Calculated properties

In3GaSe2S2 (space group Cm) was studied in HSE06+D3(BJ) (remark: without LO-TO splitting), where its highest-frequency Γ mode without LO–TO splitting equals 304 1/cm.
BiFTe (space group P6₃mc, #186) (+2% equibiaxial strain in (0001), other strain components zero) was studied in PBE0-1/3+SOC (remark: without LO-TO splitting), where its highest-frequency Γ mode without LO–TO splitting equals 208 1/cm.
Within PET-OMat-S (machine-learned potential), chalcopyrite silver aluminium sulfide (biaxial ε_∥ = +1.2%, (110) plane) (remark: without LO-TO splitting) is found to have a highest-frequency Γ mode without LO–TO splitting of 414 1/cm.
C₂InSeTi₄ (space group P6̄m2, #187) was studied in SevenNet-l3i5 (machine-learned potential) (remark: without LO-TO splitting), where its highest-frequency Γ mode without LO–TO splitting equals 549 1/cm.